Computed values

Within r²SCAN, a GaHfNi2(1 1 1) slab in Fm-3m, #225 (without spin polarization) is found to have a workfunction of 4.87 eV.
an InBa(1 1 0) slab in Cmcm, #63 was studied in r²SCAN, where its workfunction equals 2.39 eV.
a Th2C(0001) slab in R-3m, #166 was studied in r²SCAN+rVV10, where its workfunction equals 3.65 eV.
The (110) surface of Fe5Co4 in I4/mmm was studied in r²SCAN, where its workfunction equals 4.93 eV.
Within r²SCAN, a GdLa2O3(10-12) slab in P-3m1, #164 is found to have a workfunction of 2.34 eV.
a PtMg6(2 2 1) slab in Cmcm, #63 was studied in r²SCAN, where its workfunction equals 3.67 eV.
Within r²SCAN+rVV10, an A15 SnMo3(2 1 0) slab in Pm-3n, #223 is found to have a workfunction of 4.43 eV.
Within r²SCAN, a FeSi-type GaPt(1 0 0) slab is found to have a workfunction of 4.62 eV.
The (010) surface of Zr3RuO in Cmcm was studied in r²SCAN, where its workfunction equals 3.68 eV.
The (010) surface of Sc6Zr2N in C2/c was studied in r²SCAN, where its workfunction equals 3.21 eV.
a La4SiO2(1 0 1) slab in I4/mmm, #139 was studied in r²SCAN, where its workfunction equals 2.71 eV.
an AlZn2Ba3(1 3 1) slab in C2/c, #15 was studied in r²SCAN, where its workfunction equals 2.70 eV.
The (331) surface of HgPb26 in Fm-3m was studied in r²SCAN, where its workfunction equals 3.81 eV.
Within r²SCAN, a Mo5W7(2 0 1) slab in Cmmm, #65 is found to have a workfunction of 4.70 eV.
Within r²SCAN, a Fe9Lu2Er(01-12) slab in R-3m, #166 is found to have a workfunction of 3.58 eV.
Within r²SCAN, a GaPt3La2Si4(0 1 0) slab in Ibam, #72 is found to have a workfunction of 3.75 eV.
In experiments on the (0001) surface of Mg (P63/mmc), the work function is 3.86 eV (hcp, (0001) face). The (0001) surface of hcp Mg in P63/mmc was studied in r²SCAN, where its workfunction equals 3.81 eV.
a NiPrSb(10-13) slab in P6_3/mmc, #194 (without spin polarization) was studied in r²SCAN, where its workfunction equals 2.90 eV.
Within r²SCAN, a Cu8Ni(4 1 1) slab in I4/mmm, #139 (without spin polarization) is found to have a workfunction of 4.63 eV.
an Ir4Ni(2 3 1) slab in I4/m, #87 was studied in r²SCAN, where its workfunction equals 5.14 eV.
Within r²SCAN, a Nb8Ta(1 0 0) slab in I4/mmm, #139 is found to have a workfunction of 3.56 eV.
Within r²SCAN, a BeFe2Si(1 1 4) slab in I4/mmm, #139 is found to have a workfunction of 4.44 eV.
When Tl (P63/mmc) is measured, the work function is 3.7 eV (average over several experimental determinations). an alpha-Tl(11-21) slab was studied in r²SCAN+rVV10, where its workfunction equals 3.65 eV.
a Pd5B(1 1 -1) slab in P2_1/c, #14 was studied in RPBE, where its workfunction equals 4.43 eV.
Within r²SCAN, the (101) surface of C16 Zr2Ni in I4/mcm (no spin) is found to have a workfunction of 3.52 eV.
In the lab, Al3Zr (phase not stated) shows a work function of 3.31 eV (1400 K, approximate). a cubic Al3Zr(2 2 1) slab was studied in r²SCAN, where its workfunction equals 4.13 eV.
Within r²SCAN, a Cu2ZrP2(0001) slab in P-3m1, #164 is found to have a workfunction of 4.52 eV.
a BiPbTl2(1 0 2) slab in P4/mmm, #123 was studied in r²SCAN, where its workfunction equals 3.79 eV.
Within r²SCAN+rVV10, a K2Si(10-10) slab in R-3m, #166 is found to have a workfunction of 1.80 eV.
a RuCoO4(1 0 0) slab in Cmmm, #65 was studied in r²SCAN, where its workfunction equals 6.50 eV.
The (201) surface of MnIr2 in Cmmm was studied in r²SCAN, where its workfunction equals 4.53 eV.
Within r²SCAN, the (201) surface of Sc3SnO in P4/mbm is found to have a workfunction of 3.94 eV.